Calculated properties

CH2CHCH + O → CHCHCH + OH reaction with all species adsorbed on Rh(100) by harmonic transition-state theory on rev-vdW-DF2 (remark: this method missed its lab check on barriers; a lower path, on which other bonds change too, may exist) -> log10 k_fwd (s⁻¹ per site, unit coverages) at 200 °C 0.1, log10 k_fwd (s⁻¹ per site, unit coverages) at 300 °C 2.3, log10 k_fwd (s⁻¹ per site, unit coverages) at 400 °C 3.9, lg(k_rev/s⁻¹) at 300 °C, site-normalised, unit coverages 0.4
reaction Ni(CH2CHCH2)(Cp)* → Ni(cyclo[CCHCHCHCH])(CH2CHCH2)* + H* on Ni-terminated δ-Ni2Si(100) (axes b < a < c) precovered with 1.9 CH2CHCH2 per nm², surface cell area 1.05 nm² by harmonic transition-state theory on RPBE//rev-vdW-DF2 (remark: the layer rearranges into a higher form than its reference, and a lower one may exist; an adsorbate's ring lies on the surface, and has nearly left its metal; the barrier may be too high, as the path starts above the reactants' lowest state; may be too fast, as any rise to the separated fragments isn't counted; the reactant is unbound in this method, so this means little) -> log10 of the forward rate coefficient in s⁻¹ at 200 °C 5.5, log10 of the forward rate coefficient in s⁻¹ at 300 °C 7.0, log10 of the forward rate coefficient in s⁻¹ at 400 °C 8.0
reaction Al(acac)I* → AlI* + acac* on Al-terminated NiAl(100), acac: acetylacetonate by harmonic transition-state theory on r²SCAN+rVV10//rev-vdW-DF2 (remark: the same calculation in rev-vdW-DF2 missed its lab check on barriers) -> log10 of the forward rate coefficient in s⁻¹ at 200 °C 1.6, log10 of the forward rate coefficient in s⁻¹ at 300 °C 3.7, log10 of the forward rate coefficient in s⁻¹ at 400 °C 5.2, lg(k_rev/s⁻¹) at 300 °C, site-normalised, unit coverages 5.2
reaction Co(tmeda)Cl2* → Co(CH3N(CH2)CH2CH2N(CH3)CH3)Cl2* + H* on Co/Si-terminated CoSi2(110), tmeda: tetramethylethylenediamine by harmonic transition-state theory on rev-vdW-DF2 (remark: this method missed its lab check on barriers) -> log10 of the forward rate coefficient in s⁻¹ at 200 °C 1.2, log10 of the forward rate coefficient in s⁻¹ at 300 °C 3.2, log10 of the forward rate coefficient in s⁻¹ at 400 °C 4.6, lg(k_rev/s⁻¹) at 300 °C, site-normalised, unit coverages -1.1, reactive sticking coefficient at 300 °C (log10) 0.0